Computed values

compound	space group	method	refractive index at 589 nm (E ⊥ c)	refractive index at 589 nm for light polarized along c
Rb5PdO2I	P4/mmm, tetragonal	r2SCAN+rVV10 shifted to the HSE06 gap	2.14	1.85